- InAl2N3 (space group Cc): r2SCAN (remark: signs depend on the cell's orientation) 33 component of the linear electro-optic tensor r -1.19 pm/V, 11 component of the linear electro-optic tensor r 0.56 pm/V, 62 component of the linear electro-optic tensor r -0.50 pm/V, 21 component of the linear electro-optic tensor r -0.50 pm/V, 23 component of the linear electro-optic tensor r 0.30 pm/V, 13 component of the linear electro-optic tensor r 0.29 pm/V
- ordered Mg0.75Cd0.25Se (space group P-43m): r2SCAN and r2SCAN+rVV10 (remark: signs depend on the cell's orientation) 41 component of the linear electro-optic tensor r -1.30 pm/V
- CK3O8V (space group Cm): r2SCAN (remark: signs depend on the cell's orientation) 51 component of the linear electro-optic tensor r -2.67 pm/V, 11 component of the linear electro-optic tensor r -2.50 pm/V, 31 component of the linear electro-optic tensor r -2.17 pm/V, 13 component of the linear electro-optic tensor r -1.67 pm/V, 42 component of the linear electro-optic tensor r -1.63 pm/V, 23 component of the linear electro-optic tensor r -1.57 pm/V
- indium sulphide (In2S3) (space group Cm): r2SCAN and r2SCAN+rVV10 (remark: signs depend on the cell's orientation) 42 component of the linear electro-optic tensor r -0.97 pm/V, 33 component of the linear electro-optic tensor r 0.83 pm/V, 51 component of the linear electro-optic tensor r -0.75 pm/V, 13 component of the linear electro-optic tensor r -0.42 pm/V